Simulation summary

Task: estimate the DFT code (r2SCAN) result for arsenic-doped ZnTe containing 45 mol% CdTe, with a dopant concentration of 10^17 cm⁻³, grown at 900 °C and anion share 0 (remark: in holes, at the solubility limit).
Answer: log10 of the doping limit per cubic centimeter 20.05

Q: What does r2SCAN+rVV10 give for Y3Ni4I (P-6m2)?
A: The calculated energy gap is 0.0 eV.

Task: estimate the r²SCAN result for the (13-41) surface of TbNi12B6 (R-3m) (no spin).
Answer: E_surf 2.3 J/m2

Task: estimate the r²SCAN result for HfCoGa5 (P4/mmm).
Answer: ρ 8.88 g cm⁻³, energy above the convex hull of competing phases -20 meV per atom, cohesive energy per atom 3.96 eV/atom and density of states at the Fermi level 0.32 per eV per atom

Task: estimate the r2SCAN+rVV10 result for 2H-WS₂.
Answer: ρ 7.58 g cm⁻³, energy above the convex hull of competing phases -916 meV per atom and cohesive energy per atom 5.77 eV/atom
In experiments on it, the density is 7.6 g/cm³ and the cohesive energy is 5.78 eV per atom.

Task: estimate the r2SCAN+rVV10 result for Lu1 Pt2 Si2 (I4/mmm).
Answer: E_f -1.0 eV/atom

Task: estimate the DD-r2SCANH with spin-orbit coupling result for CaFe2O4-type NaScHfO₄.
Answer: calculated energy gap 7.0 eV

Q: What does r2SCAN+rVV10 give for the (10-12) surface of SrAgBi (P63/mmc)?
A: The E_surf is 0.7 J/m2.

Q: What does VASP (PBE) give for Au deposited on Pd(100) at 330 K and 0.01 ML/s?
A: The activation energy for terrace diffusion is 0.601 eV, the step-down barrier E_down is 0.497 eV, the log₁₀ of the island number density in cm⁻² is 12.42, the relative exposed seed area (1 ML deposited) is 1.60 % and the fraction of atoms that exchange places with seed atoms is 0.0 %.

Task: estimate the PBE segregation energy in McLean's isotherm result for polycrystalline Cu containing 0.35% Zr (grain size 20 nm, Σ5(310) boundaries).
Answer: solute concentration in the grain interior 0.000 at%

Q: What does VASP (PBE) give for B solute in (001)-oriented Si (+3% strain) in contact with Sb at Δμ = −0.31 eV?
A: The Δμ at which the surface clears is -0.995 eV, the absolute chemical potential offset from the nearest phase boundary is 0.58 eV and the ΔE (segregation) is 0.160 eV.

Task: estimate the r²SCAN result for the (0001) face of N3 W2 (P6₃/mmc).
Answer: WF 7.2 eV

Task: estimate the DFT code (LDA) result for −0.7% strained diamond (111) with a mixed 2:1 H/OH termination (remark: counted from the hydrogen-terminated face).
Answer: surface stress change -0.208 N/m

Task: estimate the VASP (PBEsol, Makov-Payne) result for Zr–vacancy complex in HfO₂ with the vacancy on an adjacent fourfold site at Δμ(O) = −3 eV.
Answer: thermal trap depth of the first electron 1.88 eV, relaxation energy for the first trapped electron 1.08 eV, optical depth of the first trapped electron 2.95 eV and effective Hubbard U of the defect 0.384 eV

Task: estimate the HSE06 result for HfNbS (P4/nmm).
Answer: calculated energy gap 0.0 eV

Task: estimate the r²SCAN result for B1 Br2 Pt2 Sr2 (I4/mmm).
Answer: atomic volume 24 A^3/atom